Formula	Case	Method	Remark	Net s spin on the atom (in its PAW sphere) [electrons]	Net p spin on the atom (in its PAW sphere) [electrons]	Net d spin on the atom (in its PAW sphere) [electrons]
amorphous InGaZnO4 (cooled at 3 K/ps)	Ga atom (neighbours O at 1.89, 1.90, 1.96 and 2.30 Å; nearest metal Zn at 2.78 Å; 1.51 Å from the defect) with the most spin in its sphere at an O vacancy (charge +1; the missing O was bonded to 1 Ga and 2 Zn; nearest metals Ga at 1.5 Å, Zn at 2.0 Å, Zn at 2.0 Å, Ga at 2.9 Å and Ga at 3.0 Å)	r2SCAN	a learned potential made the glass; this form is never the stable one in HSE06	0.099	0.094	0.008